Computed values

formula & system & functional & remark & result \\
\hline
Ta substituting for Sc at the Σ5 (310)[001] symmetric tilt grain boundary in L12 Al3Sc & one solute atom per 1.06 nm² & RPBE & not checked against measurements & solute segregation energy to the energetically preferred site from a substitutional site in bulk Al$_3$Sc (negative if bound) -0.44 eV \\
Co substituting for Sc at the coincidence interface of Al$_3$Sc(111) with Ti-terminated TiN(111) & substitutional solute on the Sc sublattice at 2.9 Å from the interfacial plane, 0.87 nm² per solute, 1:4 supercell matching, rotation 0°, in-plane strain in TiN of -3.4% and -3.4% & DFT (r2SCAN) & not checked against measurements; an idealized interface, with no sites tried inside the TiN & E$_{seg}$ vs. substitutional solute in bulk Al$_3$Sc (E$_{seg}$ < 0: segregation favored) -0.01 eV \\